Calculated properties

* SrVF6 [R-3m]: r²SCAN-L (remark: doubtful) CBM effective mass 8.44 m0
* TaPtAl [F-43m, No. 216]: MS2 CBM effective mass 0.14 m0
* Ba3Sr3As4P2 [P-62m]: DFT-r2SCAN CBM effective mass 0.29 m0
* InGaAlP<sub>3</sub> [Pmm2, No. 25]: PBEsol+D3(BJ) (remark: doubtful) CBM effective mass 0.16 m0
* Ra<sub>4</sub>TeSeF<sub>4</sub> [Cmmm, No. 65]: SOGGA CBM effective mass 0.23 m0
* HfAuAl [F-43m]: DFT-r2SCAN CBM effective mass 0.38 m0
* Al2PAs [P21/m]: DFT (LDA) (remark: doubtful) CBM effective mass 0.18 m0
* HgMn<sub>3</sub>S<sub>2</sub>Te<sub>2</sub> [Cm, No. 8]: DFT-HSE06 CBM effective mass 0.20 m0
* ordered ZnS<sub>0.75</sub>Te<sub>0.25</sub> [P3m1, No. 156]: DFT-PBEsol (remark: doubtful: the gap is so narrow that the bands may be inverted) CBM effective mass 0.12 m0
* CsLuSeTe [R3m, No. 160]: DFT-r2SCAN CBM effective mass 0.44 m0
* Rb<sub>2</sub>KIrCl<sub>6</sub> [I4/m, No. 87]: DFT-PBEsol CBM effective mass 0.94 m0
* ZnCd4Se5 [I-4]: DFT (LDA) CBM effective mass 0.04 m0
* RbCdYBr<sub>3</sub>Cl<sub>3</sub> [P1, No. 1]: r²SCAN-L CBM effective mass 0.70 m0
* CsKH2I4 [I422]: DFT (LDA) CBM effective mass 0.29 m0
* CdZn<sub>3</sub>Hg<sub>2</sub>S<sub>5</sub>Se [Cm, No. 8]: r²SCAN-L CBM effective mass 0.10 m0
* Na<sub>2</sub>TeCl<sub>2</sub>Br<sub>4</sub> [I4/m, No. 87]: DFT-HSE06 (remark: doubtful: it relaxed to a cell whose proportions differ from the given one's by over 8%) CBM effective mass 2.59 m0
* CsCd<sub>4</sub>P<sub>3</sub> [P4/mmm, No. 123]: DFT-PBEsol CBM effective mass 0.25 m0
* K<sub>2</sub>Li<sub>2</sub>PbO<sub>4</sub> [C2/m, No. 12]: rSCAN CBM effective mass 0.47 m0
* ScAgS<sub>2</sub> [P-42<sub>1</sub>m, No. 113]: HSE12s (remark: doubtful) CBM effective mass 0.84 m0
* NaIrTe<sub>2</sub> [P-3m1, No. 164]: LDA (VWN) CBM effective mass 0.21 m0
* Be2SiGeP3Sb [P1]: DFT-PBEsol (remark: doubtful: the gap is so narrow that the bands may be inverted) CBM effective mass 0.27 m0
* Sn<sub>3</sub>Ge<sub>3</sub>S<sub>2</sub>Se<sub>2</sub>Te<sub>2</sub> [Cm, No. 8]: optB88-vdW CBM effective mass 0.17 m0
* Na<sub>2</sub>Ag<sub>2</sub>Br<sub>3</sub>I [P4/mmm, No. 123]: DFT-HSE06 CBM effective mass 0.25 m0
* CsPd2H [Fd-3m]: DFT (LDA) CBM effective mass 0.48 m0